{"formula": "H3PO4-induced Ga–O cleavage of Ga(OH)2(H2O)–OSn(OH)3 in the aqueous phase (cluster representing an oxide of In, Ga, Zn or Sn, such as IGZO or ITO)", "case": "3 further explicit waters, etchant at 1 mol/L, a path on which the metal first binds the new group", "xc": "ωB97M-V/C-PCM//B3LYP-D4", "remark": "this method missed its lab check; includes the metal's uptake of water; the metal may hold too few waters; forms with a further bridge, which can be much lower, were left out", "G_rel of the reactant complex (RC) at 25 °C, with the infinitely separated reactants set to zero [kJ/mol]": -62.0, "ΔG‡(TS1) vs. separated reactants (Ga–O formation + H transfer, 25 °C) [kJ/mol]": -67.3, "G_rel of the intermediate after coordination of a new non-water ligand to the metal and before bond cleavage (25 °C, reference: separated reactants) [kJ/mol]": -87.6, "free energy of the product complex with respect to the isolated reactants at 25 °C [kJ/mol]": -59.0}
{"formula": "gaseous Hf(NMe2)(OMe)", "case": "name: (dimethylamido)(methoxo)hafnium", "xc": "PBE0-D3(BJ)//ωB97X-D3(BJ)", "remark": "not checked against measurements", "vertical IP [eV]": 6.10, "adiabatic IP [eV]": 5.74}
{"formula": "Si", "sg": "Fd-3m", "case": "Ti dopant at an Si lattice site, 1/2⟨110⟩{001} Lomer edge dislocation,, Burgers vector 1/2⟨110⟩, line along ⟨110⟩, glide plane (001), core structure: 5/7 ring, one defect per 15.4 Å of line", "xc": "DFT-r2SCAN", "remark": "the crystal between the cell's cores is strongly sheared", "shortest bond length of Ti at the dislocation core in the 0 charge state [Å]": 2.49, "net atomic charge of Ti at the dislocation core from Löwdin population analysis, charge state 0 [e]": 0.81, "distance from the dislocation core center to the most stable site, q = 0 [Å]": 4.4, "ΔV/V (Voronoi) of its most favorable site in the clean core (q = 0) [%]": 1.9}
{"formula": "Cl_i in low-density a-InGaZnO4 (ρ = 5.24 g/cm³)", "case": "at a site where it rests at charge -1 as a chloride ion, with Cl bonded to Zn at 2.47 Å, In at 2.68 Å, Fermi level at the conduction band minimum, against ½Cl2", "xc": "DFT-r2SCAN", "remark": "a learned potential made the glass; not checked against measurements; one site in one model", "energy of formation for charge state -1 [eV]": -1.42}